At the LDA level, MgCd3SeTe3 (space group P3m1) shows a mean atomic volume of 31.9 Å3/atom.
According to PBEsol+DMFT, LuCoC2 (space group Amm2) has a largest screened d-shell local moment in the paramagnetic phase of 0.123 μ_B, a largest instantaneous d-shell magnetic moment of 1.420 μ_B and an effective mass enhancement of 1.264.
At the r2SCAN+D3(BJ)-ATM level, H2MgO2 (space group Cm) shows a relative permittivity εr (electronic contribution, averaged over directions) of 2.549 and a static refractive index n(0) averaged over directions of 1.597. In the lab, H2MgO2 (brucite, P-3m1) shows an electronic permittivity of 2.5 (single crystal, along c, square of measured refractive index) and a refractive index of 1.58 (at 589 nm).
At the LDA level, Rb2AsCl5 (space group I4mm) (remark: without LO-TO splitting) shows an ω_max(Γ) of 378 cm-1.
According to PET-OMat-S (machine-learned potential), Li4CdN2 (space group R-3m) has a Hill shear modulus of 42.65 GPa, a Young's modulus (Voigt–Reuss–Hill average) of 104.2 GPa, an elastic stiffness constant C11 of 116.8 GPa, an elastic stiffness constant C12 of 24.75 GPa, an elastic stiffness constant C13 of 22.23 GPa and an elastic stiffness constant C33 of 206.0 GPa.
At the PBEsol level, B2Ga2Al3P7 (space group R3m) shows a me* of 0.41 m_0.
According to r2SCAN, Y2TeH4 (space group R-3m) (remark: doubtful) has a reciprocal of the direction-averaged inverse hole effective mass of 0.157 m_0.
At the HISS level, RbGeH3 (space group P21/m) shows a me* of 0.62 m_0.
At the LDA level, ZrPtGe2 (space group P4/nmm) (lattice fixed to that of ZrCoGe2) shows a density of states within about 0.2 eV of the Fermi energy of 0.388 states/eV per atom.
At the PET-OMAD-S (machine-learned potential) level, Ga3AlBSb5 (space group Imm2) shows a mean atomic volume of 26.2 Å3/atom.
At the PBEsol level, LiSr2AgSb2 (space group P-6m2) shows a reciprocal of the direction-averaged inverse hole effective mass of 0.093 m_0, a Hill shear modulus of 30.56 GPa, a Young's modulus (Voigt–Reuss–Hill average) of 73.97 GPa, an elastic stiffness constant C11 of 104.2 GPa and an elastic stiffness constant C12 of 30.00 GPa.
According to SevenNet-l3i5 (machine-learned potential), Bi4As2Se3S (space group Cm) has a mean atomic volume of 29.2 Å3/atom.
At the HSE06 level, HfSnO4 (space group Cmmm) ((100)-plane biaxial strain: -1.5%) shows a calculated minimum vertical band gap of 4.275 eV.
At the SevenNet-l3i5 (machine-learned potential) level, TiRuAl4 (space group Amm2) shows a Hill shear modulus of 39.37 GPa, a Young's modulus (Voigt–Reuss–Hill average) of 106.1 GPa, a polycrystalline Poisson's ratio ν (Hill average) of 0.347, a polycrystalline longitudinal elastic wave velocity vl of 5.975 km/s, a polycrystalline transverse sound velocity of 2.892 km/s and a θD from elastic constants of 391.5 K.
According to r2SCAN, K2Ag2TiSe4 (space group C222) has a static k value of 11.3.
According to r2SCAN, CsKRb2Mg4P4 (space group I4mm) ((100)-plane biaxial strain: +1%) has a mean atomic volume of 27.5 Å3/atom.
At the HSE06 level, Co2HfV (space group P4/mmm) shows a density of states within about 0.4 eV of the Fermi energy of 0.351 states/eV per atom, a spin polarisation of the electronic states near the Fermi level of 31.98 %, a highest phonon frequency at q = 0 for the cell used in the calculation of 247.7 cm-1, a largest on-site spin moment of 1.572 μ_B and a mixing energy relative to CoV and CoHf in the Pm-3m structure of 41.52 meV atom⁻¹.
According to r2SCAN+D3(BJ), Cu2SnBr6 (space group R-3) (at 2 GPa) has a calculated minimum vertical band gap of 0.557 eV.
At the r2SCAN level, CuZn2AlS4 (space group I-42m) shows a lattice parameter a of 5.342 Å, a cell parameter along the c axis of 10.63 Å, a D_calc of 3.826 g/cc, an avg. NN distance rNN of 2.287 Å and a Zn–neighbour distance averaged over the 4 closest atoms of 2.332 Å.
At the M08-HX level, MgS (space group Pmmn) shows a calculated band gap Eg of 6.23 eV.
According to SevenNet-0 (machine-learned potential), MnCu2Ga (space group P4/mmm) (remark: not the ground state) has a lowest zone-centre optic mode frequency (negative when imaginary) of 120.3 cm-1.
According to mBEEF, 2H-NbSe2 ((0001)-plane biaxial strain: +3%) has a calculated band gap Eg of 0.00 eV. When unstrained NbSe2 (2H, P63/mmc) is measured, the band gap is 0 eV (a metal, no gap).
At the PBEsol level, ZrPd2Ga (space group P63/mmc) (remark: without LO-TO splitting) shows an ω_max(Γ) of 220 cm-1.
According to SevenNet-l3i5 (machine-learned potential), YAgSe2 (space group Pmm2) has an E_form of -1.13 eV per atom.